Simulation summary

r2SCAN predicts that an In atom (bonded to 5 O; 3.64 Å from the defect) at interstitial H (charge -1; as a hydroxyl; nearest metals In at 2.5 Å, Ga at 2.6 Å, Ga at 2.7 Å, In at 2.8 Å and Ga at 2.9 Å) in amorphous InGaZnO4 (remark: such values missed their lab check, which had only other elements; a learned potential made the glass; metals trap two of the electrons, and in HSE06 such forms are almost never as stable as charge +1) has an indium-115 quadrupolar coupling C_Q of 128 MHz and an EFG asymmetry parameter η of 0.65.
RPBE//rev-vdW-DF2 predicts that Cl atom transfer from adsorbed CH3Cl to the Si-terminated CoSi2(111) surface, leaving CH3* (remark: not checked against measurements) has a reaction energy at infinite separation of the adsorbed species of -1.12 eV.
ωB97M-V without VV10//ωB97X-D3(BJ) gives gaseous LaMe2 (name: dimethyllanthanum) a dipole moment of 2.98 D.
B2GP-PLYP-D3(BJ)//ωB97X-D3(BJ) gives the gas-phase dissociative ionization e⁻ + RuMeCl → RuMe + Cl⁺ + 2 e⁻ (remark: not checked against measurements; a ground state's spin is unsure) a 0 K thermochemical limit for the reaction of 16.50 eV.
dielectric-dependent range-separated hybrid r2SCAN gives an adatom of Cl on free-standing monolayer 1T-HfSe2 (remark: a shallow level, mostly set by the cell's size; depends on the cell's size; one charge is never the lowest in HSE06 (negative U); such values missed their lab check) a (0/−) defect level above the top of the valence band of 0.55 eV, a (0/−) defect level below the bottom of the conduction band of 1.51 eV and an ε(0/-1) vs. vacuum of -5.95 eV.
LAK on r2SCAN geometries predicts that an In atom (bonded to 6 O; 3.62 Å from the defect) at an O vacancy holding one H (charge +1; as H on metal; the missing O was bonded to 3 In and 1 Ga; nearest metals Ga at 1.8 Å, In at 2.3 Å, In at 2.4 Å, In at 2.8 Å and In at 3.7 Å) in amorphous In-Ga-O with In:Ga = 3:1 (remark: such values missed their lab check, which had only other elements; a learned potential made the glass) has an indium-115 quadrupolar coupling C_Q of 292 MHz.
ωB97M-V//ωB97X-D3(BJ) predicts that the gas-phase dissociative electron attachment e⁻ + GeCl3(OPh) → GeCl3⁻ + OPh (remark: not checked against measurements) has a 0 K thermochemical limit for the reaction of -1.06 eV.
B2GP-PLYP-D3(BJ)//ωB97X-D3(BJ) predicts that the gas-phase ion-pair formation e⁻ + HNEtMe → CH3NHCHCH3⁺ + H⁻ + e⁻ (parent molecule: ethylmethylamine) (remark: not checked against measurements) has a 0 K thermochemical limit for the reaction of 8.52 eV.